First-principles data

Crystal	Symmetry	Theory	Result
Y5Cu2Te2	Cmce	r2SCAN+rVV10	minimum Cu–Cu interatomic distance 2.81 Å; dNN(Y–Cu) 2.90 Å; dNN(Y–Te) 3.15 Å
Al5Zr2Si	Pbam	r2SCAN meta-GGA	dNN(Zr–Si) 2.78 Å; minimum Al–Al interatomic distance 2.83 Å